{"compound": "ZrS2", "space_group": "P63mc, No. 186", "system": "As-for-S substitution (As(S)) (site 1 of 2), 1 in 16", "method": "r2SCAN+D3(BJ)", "lattice constant a [Å]": 3.680, "lattice constant c [Å]": 11.75, "mean distance from the doped site to its 3 nearest neighbours [Å]": 2.692, "change in volume per atom [%]": -0.255}
{"compound": "Y5NiAu4", "space_group": "P4/mmm, No. 123", "method": "r2SCAN", "lattice constant a [Å]": 3.559, "lattice constant c [Å]": 17.62, "density [g/cm³]": 9.605, "mean distance to the nearest neighbour [Å]": 3.061, "shortest distance between two atoms [Å]": 2.997}
{"compound": "TaVGe", "space_group": "Pnma", "method": "r2SCAN", "lattice constant a [Å]": 6.590, "lattice constant b [Å]": 3.444, "lattice constant c [Å]": 8.000, "density [g/cm³]": 11.14, "mean distance to the nearest neighbour [Å]": 2.529, "shortest distance between two atoms [Å]": 2.474}
{"compound": "orthorhombic AgCNS", "system": "Te-for-S substitution (Te(S)), 1 in 8", "method": "r2SCAN", "lattice constant a [Å]": 7.056, "lattice constant b [Å]": 11.27, "lattice constant c [Å]": 4.236, "mean distance from the doped site to its nearest neighbour [Å]": 2.032, "change in volume per atom [%]": 3.917}
{"compound": "CoAgCu", "space_group": "P2/m", "method": "r2SCAN", "lattice constant a [Å]": 4.404, "lattice constant b [Å]": 2.708, "lattice constant c [Å]": 6.803, "density [g/cm³]": 9.525, "mean distance to the nearest neighbour [Å]": 2.534, "mean distance from Cu to its 11 nearest neighbours [Å]": 2.622}
{"compound": "LaBiRu2O6", "space_group": "R3, No. 146", "method": "r2SCAN", "lattice constant a [Å]": 5.714, "lattice constant c [Å]": 13.09}
{"compound": "NaCaVO4", "space_group": "Cmcm, No. 63", "system": "W-for-vanadium substitution (W(V)), 1 in 4", "method": "r2SCAN", "lattice constant a [Å]": 5.942, "lattice constant b [Å]": 9.336, "lattice constant c [Å]": 7.139, "mean distance from the doped site to its 4 nearest neighbours [Å]": 1.779, "change in volume per atom [%]": 2.211}
{"compound": "Sc4SnSe3", "space_group": "Cmmm, No. 65", "method": "r2SCAN", "lattice constant a [Å]": 7.931, "lattice constant b [Å]": 11.17, "lattice constant c [Å]": 3.919, "density [g/cm³]": 5.121, "mean distance to the nearest neighbour [Å]": 2.772, "mean distance from Se to its 6 nearest neighbours [Å]": 2.778}
{"compound": "Zr3TaC2N2", "space_group": "R-3m", "method": "r2SCAN", "lattice constant a [Å]": 3.240, "lattice constant c [Å]": 31.78}
{"compound": "ordered Zr0.375Ti0.625N", "space_group": "R-3m, No. 166", "method": "r2SCAN", "lattice constant a [Å]": 3.094, "lattice constant c [Å]": 60.51}
{"compound": "rhombohedral double perovskite Ba2BiTaO6", "system": "Sb-for-Bi substitution (Sb(Bi)), 1 in 4", "method": "r2SCAN", "lattice constant a [Å]": 6.116, "lattice constant c [Å]": 14.65, "mean distance from the doped site to its 6 nearest neighbours [Å]": 2.335, "change in volume per atom [%]": 0.141}
{"compound": "SrPt3P", "space_group": "C2/m, No. 12", "system": "Ba-for-Sr substitution (Ba(Sr)), 1 in 6", "method": "r2SCAN", "lattice constant a [Å]": 8.358, "lattice constant b [Å]": 8.348, "lattice constant c [Å]": 5.370}